Compound, Space group, Method, Result
tetragonal K₂AuFeH₆, P4/mmm, AM05, density of states within about 0.2 eV of the Fermi energy 0.531 states/eV per atom; spin polarization around the Fermi energy -80.63 %; maximum local spin moment 1.915 μ_B
AgCuAl4, P4/mmm, PBE, lowest optical-branch frequency at the BZ center (negative for an imaginary mode) 88.73 cm⁻¹